1. bare TiN(100), reaction C12H28NSi* → CH3* + C11H25NSi* at a full inhibitor layer of (dimethylamino)dimethyl(octyl)silane (bound by SiMe2(nOct)(NMe2) → SiC12H28N* + ½ H2; 1.1 per nm²), 1.78 nm² cell: RPBE//r2SCAN+rVV10 (remark: r2SCAN+rVV10 missed its lab check on layers' densities and losses; a higher saddle may lie on the way; the saddle may be that of another motion) activation barrier 2.26 eV
2. m-HfO2(-111) with surface hydroxyls present as bridging OH (2.3 nm⁻²) and terminal OH (2.3 nm⁻²), reaction O-H* + MoF6 → O-MoF5* + HF (with that O pulled off the surface), 1.31 nm² cell: rev-vdW-DF2//r2SCAN+rVV10 (remark: r2SCAN+rVV10 missed its lab check on barriers; a lower path may exist; includes a rearrangement of the surface; the adsorbed and transition states count from slightly different forms of the surface; the adsorbed molecule has a nearly broken bond) barrier height measured from the adsorbed state 0.65 eV